DFT results

Formula  Symmetry  Functional  Result
Co2MgP2  No. 139  DFT (r2SCAN)  crystal density 5.33 g cm⁻³; cohesive energy 4.17 eV per atom; electronic DOS g(EF) 0.328 per eV per atom
Al2RuMn  No. 225  DFT (r2SCAN)  crystal density 6.43 g cm⁻³; energy above the convex hull of competing phases 38 meV per atom; cohesive energy 4.72 eV per atom; electronic DOS g(EF) 0.42 per eV per atom
InAuZr  No. 216  DFT (r2SCAN)  crystal density 9.90 g cm⁻³; energy above the convex hull of competing phases -75 meV per atom; cohesive energy 4.45 eV per atom
CaNi8F24  Pm-3  DFT (r2SCAN)  crystal density 4.17 g cm⁻³; energy above the convex hull of competing phases 26 meV per atom; cohesive energy 4.02 eV per atom; electronic DOS g(EF) 0.18 per eV per atom